When Bi2Cd2AuAg (#160) (+1% biaxial strain in the (0001) plane) is calculated with r²SCAN, the density of states within about 0.2 eV of the Fermi level is 0.330 states/eV per atom. We ran PBE on Zr2Ti3N5 (I4/mmm) and found that its density of states within about 0.2 eV of the Fermi level is 0.433 states/eV per atom. When C15 Rh2Sr is calculated with PBEsol, the density of states within about 0.2 eV of the Fermi level is 1.137 states/eV per atom. When AlTaF5 (#71) is calculated with PBE+D3(BJ), the density of states within about 0.2 eV of the Fermi level is 1.036 states/eV per atom. When ZrTe2 (P63/mmc) is calculated with rVV10 (remark: doubtful), the density of states within about 0.2 eV of the Fermi level is 0.321 states/eV per atom. We ran optB88-vdW on In4NPAs2 (P-42m) (at 2 GPa) (remark: doubtful) and found that its density of states within about 0.2 eV of the Fermi level is 0.067 states/eV per atom. We ran PBE on Co2PtSi6 (#71) and found that its density of states within about 0.2 eV of the Fermi level is 0.301 states/eV per atom. When Ta2N (#141) is calculated with SCAN, the density of states within about 0.2 eV of the Fermi level is 0.355 states/eV per atom. We ran RPBE on WTaC2 (#166) and found that its density of states within about 0.2 eV of the Fermi level is 0.384 states/eV per atom and its mean Fermi velocity is 7.339 10⁵ m/s. We ran r²SCAN on SnPbO2Te (#107) (on the lattice of PbSnO2Se) and found that its density of states within about 0.2 eV of the Fermi level is 0.323 states/eV per atom. When AgPtMo2 (#25) (-3.6% uniaxial strain along [010], other dimensions held) is calculated with revPBE, the density of states within about 0.2 eV of the Fermi level is 0.532 states/eV per atom. When Cu6MoTi (#25) is calculated with r²SCAN, the density of states within about 0.2 eV of the Fermi level is 0.384 states/eV per atom. We ran revTPSS on HfAgGa2 (P4/mmm) (+3% biaxial strain in the (001) plane) (remark: doubtful) and found that its density of states within about 0.2 eV of the Fermi level is 0.341 states/eV per atom. We ran PBE on hexagonal close-packed Rh and found that its density of states within about 0.2 eV of the Fermi level is 1.726 states/eV per atom and its mean Fermi velocity is 3.913 10⁵ m/s. When an atomically thin sheet of SnHfSe2Te2 is calculated with PBE, the density of states within about 0.2 eV of the Fermi level is 0.267 states/eV per atom. We ran PBE on MoZrTi2Ge4 (#12) and found that its density of states within about 0.2 eV of the Fermi level is 0.539 states/eV per atom. We ran r²SCAN on PtReTe4 (P2/m) and found that its density of states within about 0.2 eV of the Fermi level is 0.522 states/eV per atom, its spin polarisation near the Fermi level is -0.33 % and its largest spin moment on one atom is 1.307 μB. When MoZrS4 (Cmmm) is calculated with PBEsol+SOC, the density of states within about 0.2 eV of the Fermi level is 0.770 states/eV per atom. When PtSnTe4 (#10) is calculated with r²SCAN, the density of states within about 0.2 eV of the Fermi level is 0.340 states/eV per atom. When SnSi3 (#51) (+4.5% uniaxial strain along [010], other dimensions held) is calculated with PBE (remark: doubtful: the k-mesh, or the interpolation on it, may be too coarse), the density of states within about 0.2 eV of the Fermi level is 0.177 states/eV per atom. We ran r²SCAN on NiPdCo2Ge4 (#6) (+0.75% biaxial strain in the (001) plane) and found that its density of states within about 0.2 eV of the Fermi level is 0.376 states/eV per atom. We ran SCAN on AlCoTi4N2 (#187) (+3% uniaxial strain along [0001]) and found that its density of states within about 0.2 eV of the Fermi level is 0.762 states/eV per atom. We ran PBE on AsTaSe4 (#65) and found that its density of states within about 0.2 eV of the Fermi level is 0.277 states/eV per atom. We ran r²SCAN on an atomically thin sheet of Ge2S2TeSe (-1.6% biaxial strain in its plane) and found that its density of states within about 0.2 eV of the Fermi level is 0.292 states/eV per atom. We ran TPSS on C15 Ni2Ca (#227) and found that its density of states within about 0.2 eV of the Fermi level is 0.878 states/eV per atom. When RhCo4Ag (P-6) is calculated with PBE, the density of states within about 0.2 eV of the Fermi level is 0.835 states/eV per atom, the spin polarisation near the Fermi level is -68.45 % and the largest spin moment on one atom is 1.792 μB. When GaVC2 (P3m1) (+2.4% biaxial strain in the (0001) plane) is calculated with r²SCAN, the density of states within about 0.2 eV of the Fermi level is 0.276 states/eV per atom. We ran optB86b-vdW on SnAlW2Ti4 (#166) and found that its density of states within about 0.2 eV of the Fermi level is 0.490 states/eV per atom. We ran PBEsol on AgW3 (#10) (-1% uniaxial strain along [010]) and found that its density of states within about 0.2 eV of the Fermi level is 0.648 states/eV per atom. When Pb3C2Ge (#156) is calculated with PBE, the density of states within about 0.2 eV of the Fermi level is 0.243 states/eV per atom. When PbCu6Sb (#123) is calculated with PBE, the density of states within about 0.2 eV of the Fermi level is 0.295 states/eV per atom. When ScYB2N4 (#123) is calculated with r²SCAN, the density of states within about 0.2 eV of the Fermi level is 0.236 states/eV per atom.